crystal & symmetry & system & measured & functional & remark & result \\
\hline
Ag4 Cu3 & I4/mmm & - & - & DFT-r2SCAN & - & mean atomic volume 14.8 Å³ per atom \\
Nb2 Pt3 S8 Se2 & P$\bar{3}$m1 & neutral Pt vacancy (next to 6 Se), 45 atoms per supercell & - & rVV10 & doubtful: the cells may differ in a second way, such as a distortion that only some of them made, so their differences needn't come from the stated change & density of states N(E) averaged over approximately E$_{F}$ ± 0.4 eV 0.378 states/eV per atom \\
Cr2 Mg2 O7 & - & (110) film, slab thickness of about 15 Å, indexed in the ordered cell, O atoms nearest the surface replaced with Se & - & HISS & - & maximum site-projected spin moment 2.010 μ_B \\
Mo1 N4 W1 Zn2 & P$\bar{6}$m2 & - & - & r²SCAN+SOC & - & harmonic mean of the directional hole effective masses 0.742 m0 \\
L21 MnCo$_{2}$Sn & - & substitutional Mg impurity at the Sn site, 1 out of 8 & - & MS-B86bl & - & density of states N(E) averaged over approximately E$_{F}$ ± 0.4 eV 0.606 states/eV per atom; spin polarisation in the vicinity of the Fermi level 25.30 %; net magnetic moment of the simulation cell (spin only) 38.98 μ_B; maximum site-projected spin moment 3.314 μ_B \\
Al1 Be4 Co1 & F$\bar{4}$3m & neutral Be on the Al site, 48-atom cell, chemical potentials of the pure elements & - & PET-OMat-S (machine-learned potential) & - & formation enthalpy 0.73 eV \\
CoSn & - & (10-10) film, about 10 Å thick & - & DFT-r2SCAN & - & WF 4.29 eV \\
Au2 Bi1 Y2 & P4/mbm & - & - & rev-vdW-DF2 & doubtful: it includes the strain energy of another functional's geometry & enthalpy of formation -0.86 eV per atom \\
Mg1 Ni1 P1 & P4/nmm & substitutional Ca impurity at the Mg site, 1 out of 16 & - & SG4 & - & substitution energy -0.43 eV \\
Ba3 Ir1 O6 & C2/m & (010) face, 9.0 Å thin film & - & HISS & not the ground state; doubtful: it includes the strain energy of another functional's geometry & surface formation energy 0.96 J m⁻² \\
Hg1 Se1 & Pnma & - & Hg1 Se1 (F-43m): band gap 0.0 eV (zero-gap material); Hg1 Se1 (zinc blende, F-43m): hole mass 0.78 m_e (single value) & HSE06+D3 & - & theoretical E$_{g}$^dir 0.871 eV; harmonic mean of the directional hole effective masses 0.243 m0 \\
Cd5Zn3Se6Te2 & R3m & neutral Cd-on-Te antisite (next to 4 Cd), 48-atom cell & - & HSEsol & - & theoretical largest eigenvalue gap in the neighborhood of the Fermi level 0.452 eV; theoretical energy gap between occupied and unoccupied states 0.452 eV \\
Au1 Ge3 Sr2 & Fmmm & neutral Au vacancy, 24 atoms per supercell & - & rMS-RPBEl & - & density of states N(E) averaged over approximately E$_{F}$ ± 0.4 eV 0.293 states/eV per atom \\
Ca1 Ir1 O6 Sr3 & R$\bar{3}$c & - & - & mBEEF & - & maximum site-projected spin moment 0.611 μ_B \\
Hf3Zr3C4N2 & P-3m1 & neutral C-on-N antisite, 36-atom cell & - & DFT-HSE06 & - & density of states N(E) averaged over approximately E$_{F}$ ± 0.4 eV 0.139 states/eV per atom \\
Cr1 Ge2 Ti2 & P4/mbm & substitutional W impurity at the Ti site, 1 out of 12 & - & DFT-r2SCAN & - & density of states N(E) averaged over approximately E$_{F}$ ± 0.4 eV 0.553 states/eV per atom \\